Simulation summary

Compound  Symmetry  Method  Theoretical band gap [eV]
SrCaO2  P4/mmm  r2SCAN0  6.00
Li2Ga5  P4/mbm  MS2  0.00